| Crystal | Case | Method | Remark | Result |
|---|---|---|---|---|
| reaction of SiF3-N(SiH3)2 (cluster model of silicon nitride) with acetic acid in water that cleaves the Si-N bond | 1 M etchant, 3 more waters treated explicitly, associative channel | PBE0-D3(BJ)/SMD//B3LYP-D4 | this method missed its lab check | complexation free energy at 25 °C (reactant complex minus separated reactants) 31.2 kJ mol⁻¹; relative free energy ΔG of the adduct IM1 at 25 °C (separated reactants taken as zero) 12.9 kJ mol⁻¹; ΔG of the second intermediate vs. separated reactants (adduct, 25 °C) 12.4 kJ mol⁻¹; relative free energy of TS3 (2 H transfers, 25 °C, isolated reactants = 0) 43.7 kJ mol⁻¹; relative free energy ΔG of the adduct INT3 at 25 °C with the separated reactants as reference 14.9 kJ mol⁻¹; Gibbs energy of the fourth transition state relative to the separated reactants (Si-O forms and 3 H transfers, 25 °C) 44.0 kJ/mol |
| splitting of the Ge–N bond of GeF3-NH2 (a molecular model of the oxidised surface of germanium nitride) on reaction with HCl in water | 1 M pre-complexed etchant, +3 explicit H2O, associative route | ωB97M-V/C-PCM//B3LYP-D4 | this method missed its lab check | complexation free energy at 25 °C (reactant complex minus separated reactants) 34.3 kJ mol⁻¹; relative free energy ΔG of the adduct IM1 at 25 °C (separated reactants taken as zero) -14.9 kJ mol⁻¹; ΔG of the second intermediate vs. separated reactants (adduct, 25 °C) -49.0 kJ mol⁻¹; free energy of the Ge–O bond-forming transition state TS3 relative to the isolated reactants at 25 °C -49.1 kJ mol⁻¹; relative free energy ΔG of the adduct INT3 at 25 °C with the separated reactants as reference -95.8 kJ mol⁻¹; ΔG(TS4) relative to reactants at infinite separation, Ge-N breaks, 3 H transfers, 25 °C -5.6 kJ mol⁻¹ |
| Si-H bond cleavage in SiH(CH3)2-H, a cluster model of H-rich SiC or SiCO, by aqueous HF2⁻ | adduct-free direct pathway, 1 M etchant, 3 added explicit waters | ωB97M-V/C-PCM//B3LYP-D4 | this method missed its lab check | complexation free energy at 25 °C (reactant complex minus separated reactants) 38.2 kJ mol⁻¹; ΔG_TS relative to the free reactants at 25 °C (Si–F formed, Si–H broken, H transferred) 95.4 kJ mol⁻¹; Gibbs free energy of the product complex relative to the separated reactants at 25 °C -35.8 kJ mol⁻¹ |
| attack by H2O2, with retention of its O–O bond, that ruptures the Sn–O bond of a Sn(OH)2F-OSn(OH)3 cluster representing SnO2 in aqueous medium | microsolvated by 3 extra waters, 1 mol/L etchant, metal binds the entering ligand first | r²SCAN-D4/SMD//B3LYP-D4 | this method missed its lab check; includes the metal's uptake of water; the metal may hold too few waters; forms with a further bridge, which can be much lower, were left out | complexation free energy at 25 °C (reactant complex minus separated reactants) -99.1 kJ mol⁻¹; Gibbs energy of activation Δ‡G for TS1 measured from the isolated reactants (formation of the Sn-O bond, 25 °C) -84.0 kJ mol⁻¹; G_rel of the 1st intermediate (intact bond, new metal-bound group other than H2O, T = 25 °C, referenced to separated reactants) -113.4 kJ mol⁻¹; relative free energy of the second transition structure (H transfer) at 25 °C, with the sum of the isolated reactants set to zero -92.1 kJ mol⁻¹; second-intermediate free energy referenced to the free reactants (bond not yet broken, entering group other than water bonded to the metal, 25 °C) -119.2 kJ mol⁻¹; Gibbs energy ΔG at 25 °C of transition state 3 (tin–oxygen bond cleavage accompanied by hydrogen transfer) referenced to infinitely separated reactants -70.0 kJ mol⁻¹ |
| the aqueous cleavage of the Ge-O bond of Ge(OH)3-OH by HF | 3 further explicit waters, etchant at 1 mol/L, associative path | ωB97M-V/SMD//B3LYP-D4 | this method missed its lab check | complexation free energy at 25 °C (reactant complex minus separated reactants) 17.4 kJ mol⁻¹; ΔG of the second intermediate vs. separated reactants (adduct, 25 °C) 1.1 kJ mol⁻¹; Gibbs free energy of the product complex relative to the separated reactants at 25 °C 8.4 kJ mol⁻¹ |
| aqueous cleavage of the Ge-Si bond of GeH2-Si on an edge of a ten-atom cage cut from silicon and capped with H, as on a (100) face, with Si elsewhere (a cluster model of SiGe) by HF2⁻ | adduct-free direct pathway, 1 M etchant, 3 added explicit waters | PBE0-D3(BJ)/SMD//B3LYP-D4 | this method missed its lab check | complexation free energy at 25 °C (reactant complex minus separated reactants) 27.0 kJ mol⁻¹; free energy of activation (ΔG‡) measured from the separate reactants for Ge-Si bond rupture accompanied by Ge-F bond formation and hydrogen transfer at 25 °C 165.7 kJ mol⁻¹; Gibbs free energy of the product complex relative to the separated reactants at 25 °C 60.8 kJ mol⁻¹ |
| breaking of the Si-Si bond by HF in aqueous solution (SiGe modeled as the cluster SiF3-Si(SiH3)(GeH3)2) | 1 M etchant, 3 more waters treated explicitly, associative channel | PBE0-D3(BJ)/SMD//B3LYP-D4 | this method missed its lab check | complexation free energy at 25 °C (reactant complex minus separated reactants) 31.7 kJ mol⁻¹; relative free energy ΔG of the adduct IM1 at 25 °C (separated reactants taken as zero) 10.0 kJ mol⁻¹; free energy of the second transition state (Si–Si bond breaking) with respect to the isolated reactants at 25 °C 86.3 kJ mol⁻¹; Gibbs free energy of the second intermediate (bond cleaved, new group on the central atom) relative to the separated reactants at 25 °C 79.3 kJ mol⁻¹; relative Gibbs energy of TS3 at 25 °C (Si-O bond formation and H transfer, separated reactants = 0) 78.5 kJ mol⁻¹; Gibbs free energy of the product complex relative to the separated reactants at 25 °C -63.5 kJ mol⁻¹ |
| aqueous cleavage of the Si-O bond of Si(NH2)2(OH)-OSiH3 (a cluster model of silicon oxynitride) by HO2⁻ (keeping its O-O bond) | 1 M etchant, 3 more waters treated explicitly, associative channel | LC-ωPBE-D3(BJ)/SMD//B3LYP-D4 | this method missed its lab check | complexation free energy at 25 °C (reactant complex minus separated reactants) 3.5 kJ mol⁻¹; Gibbs energy of activation for TS1 measured from the separated reactants (Si-O formation and H transfer, 25 °C) 47.1 kJ mol⁻¹; relative free energy ΔG of the adduct IM1 at 25 °C (separated reactants taken as zero) 12.2 kJ mol⁻¹; relative free energy of the second transition structure (H transfer) at 25 °C, with the sum of the isolated reactants set to zero 22.6 kJ mol⁻¹; ΔG of the second intermediate vs. separated reactants (adduct, 25 °C) -4.4 kJ mol⁻¹; free energy of the Si–O bond-forming transition state TS3 relative to the isolated reactants at 25 °C 40.0 kJ mol⁻¹ |
| HF2⁻-induced splitting of SiF3-OSi(OH)3 (SiO2 model cluster) at its Si–O bond under aqueous conditions | 1 M etchant, 2 more waters treated explicitly, associative channel | r²SCAN-D4/SMD//B3LYP-D4 | this method missed its lab check | complexation free energy at 25 °C (reactant complex minus separated reactants) -7.5 kJ mol⁻¹; relative free energy ΔG of the adduct IM1 at 25 °C (separated reactants taken as zero) -35.9 kJ mol⁻¹; Gibbs free energy of TS2 (Si–F bond formation with H transfer) relative to the separated reactants at 25 °C -9.6 kJ mol⁻¹; ΔG of the second intermediate vs. separated reactants (adduct, 25 °C) -30.3 kJ mol⁻¹; relative free energy ΔG of the adduct INT3 at 25 °C with the separated reactants as reference -45.2 kJ mol⁻¹; Gibbs free energy change at 25 °C on going from the separated reactants to transition state 4 (breaking of the Si-O bond) -28.2 kJ mol⁻¹ |
| OH⁻-induced splitting of AlF2(H2O)-NHAl(OH)2(H2O) (AlN model cluster) at its Al–N bond under aqueous conditions | microsolvated by 3 additional H2O, c(etchant) = 1 mol/L, bond hydrolysis | LC-ωPBE-D3(BJ)/SMD//B3LYP-D4 | this method missed its lab check; includes the metal's uptake of water; the metal may hold too few waters; forms with a further bridge, which can be much lower, were left out | complexation free energy at 25 °C (reactant complex minus separated reactants) -46.5 kJ mol⁻¹; free energy change from the separate reactants to the Al-N bond-breaking transition state at 25 °C -4.8 kJ mol⁻¹; Gibbs free energy of the product complex relative to the separated reactants at 25 °C -85.1 kJ mol⁻¹ |
| aqueous cleavage of the Si-Si bond of SiH2-SiH2 in the ring SiH2(SiH2)4 (a cluster model of amorphous silicon) by HF | adduct-free direct pathway, 1 M etchant, 3 added explicit waters | ωB97M-V/SMD//B3LYP-D4 | this method missed its lab check | complexation free energy at 25 °C (reactant complex minus separated reactants) 25.7 kJ mol⁻¹; ΔG(separated reactants → TS, 25 °C) for concerted Si–F formation, Si–Si cleavage and 4 H transfers 103.5 kJ mol⁻¹; Gibbs free energy of the product complex relative to the separated reactants at 25 °C -60.2 kJ mol⁻¹ |
| the aqueous oxidation of the Si-B bond of SiH2(OH)-BH3⁻ (a cluster model of boron-doped silicon) by peracetic acid with HF | 3 further explicit waters, etchant at 1 mol/L, its parts already together, one-step oxidation | LC-ωPBE-D3(BJ)/SMD//B3LYP-D4 | this method missed its lab check | complexation free energy at 25 °C (reactant complex minus separated reactants) 16.8 kJ mol⁻¹; Gibbs free energy of the transition state (Si–O and B–O formation, Si–B and O–O cleavage) relative to the separated reactants at 25 °C 120.2 kJ mol⁻¹; Gibbs free energy of the product complex relative to the separated reactants at 25 °C -472.4 kJ mol⁻¹ |